Crystal  Space group  System  Method  Remark  Result
HfAuCu4  F-43m, No. 216  -  PBEsol  -  atomic volume 13.4 Å³ per atom
palladium(II) sulfide (PdS)  P63/mmc, No. 194  (11-20) slab, 10.8-Å-thick slab  BLYP  doubtful: it includes the strain energy of another functional's geometry  E_surf 0.19 J m⁻²